{"compound": "Zr4Nb3VW4", "space_group": "P2/m", "method": "PET-OMAD-S (machine-learned potential)", "V/N [Å³/atom]": 18.4}